Computed values

[vdW-DF2] hexagonal Al3Ni [P-6m2]: volume = 15.4 Å³/atom
[DFT-PBEsol] CsCl-type MgSc: electron-phonon coupling constant λ = 0.333, electrons' mean free path at 300 K = 4.213 nm